First-principles data

formula  system  method  remark  calculated mean energy of the minority-spin V d level in the gap (above the valence band edge) [eV]  calculated bottom of the minority-spin V d level in the gap (above the valence band edge) [eV]  calculated top of the minority-spin V d level in the gap (above the valence band edge) [eV]  filling of the minority-spin V d level in the gap [%]  share on V of the minority-spin V d level in the gap [%]
cubic SiC (3C, F-43m) with 3.12% of the carbon atoms replaced by vanadium (1.5×10²¹ cm⁻³)  periodic doping, neutral charge state, lattice vectors held at pristine r2SCAN values, 3m symmetry at the dopant, SOC off  r2SCAN  not checked against measurements; its carriers are neither clearly free nor bound; the valence band edge is ill-defined  0.770  0.57  0.900  100  42